Computed values

Lu₂TiNbGe₂ in P4̄m2 / r2SCAN meta-GGA / volume: 20.0 Å³/atom
RhNiCuAl₃ in Amm2 / r2SCAN meta-GGA / ΔH_f: -0.52 eV/atom